Simulation summary

1. strontianite (SrCO₃), (0 0 1) surface plane, 4.2 Å thick: LAK ionization energy 5.31 eV
2. NaCuHgI₄ (P222): MACE-MPA-0 (machine-learned potential) volume 41.5 Å³/atom
3. Pb₂Al₃GaO₈ (P1): LDA energy of mixing from PbGa2O4 and PbAl2O4 in the Ama2 structure 3.339 meV/atom
4. A15 Nb₃Sn: PBE (remark: doubtful) density of states within about 0.4 eV of the Fermi level 1.079 states/eV per atom
5. CuCl (Pa3̄): LDA lattice constant a 6.342 Å
6. GaSb (P3m1), neutral Ga vacancy (V_Ga), antimony-rich, 36 atoms/cell: PET-OMat-S (machine-learned potential) formation energy 1.57 eV
7. wurtzite HgSe(101̄0) surface (P6₃mc), 7.5 Å thick: PBEsol ionization energy 5.29 eV; vs experimental value: HgSe (F-43m): ionisation energy 5.8 eV (photoelectric threshold)
8. NbMo₂ (Fmmm): PBEsol lattice constant a 3.166 Å, lattice constant b 4.507 Å, lattice constant c 13.39 Å, density 9.899 g/cm³, mean distance to the nearest neighbour 2.700 Å, shortest distance between two atoms 2.673 Å
9. B2 FeRh (Pm-3m), (110) surface, 4.3 Å film: PBE mean distance to the nearest neighbour 2.522 Å, distance between the film's outermost nuclei 2.138 Å, shortest distance between two atoms 2.522 Å
10. calcite-type InBO₃, neutral H at an interstitial site (Hᵢ), 40 atoms per supercell, pure elements as reference: PBE formation energy 1.74 eV
11. V₃Si (P4₂/mmc), substitutional Ta impurity at the vanadium site (Ta_V) (next to 4 Si and 10 V), doped with 4.17% tantalum and biaxially strained by +1.5% in the (001) plane: PBEsol (remark: doubtful: the average over energy may be far from the value at the Fermi level itself, and can even change the other way) density of states within about 0.4 eV of the Fermi level 1.119 states/eV per atom
12. MgZnO₂(112̄0) surface (P3m1), 6.5 Å thick: rigid-ion Morse (force field) surface energy 1.27 J/m2
13. WSeTe (P6₃mc), neutral Cu at an interstitial site (Cuᵢ), 24 atoms per supercell, pure elements as reference: rVV10 formation energy 1.82 eV
14. HfPt₂Se₆ (P3̄m1): PBE+D3(BJ) density of states within about 0.4 eV of the Fermi level 0.168 states/eV per atom
15. TaW₃Mo₂ (Cm), substitutional Zr impurity at the Ta site (Zr_Ta), doped with 25% zirconium: r2SCAN lattice constant a 9.562 Å, lattice constant b 4.522 Å, lattice constant c 5.515 Å, mean distance from the doped site to its 8 nearest neighbours 2.799 Å, change in volume per atom 0.652 %
16. CdZnSSe (P3m1): PET-OMAD-S (machine-learned potential) bulk modulus 59 GPa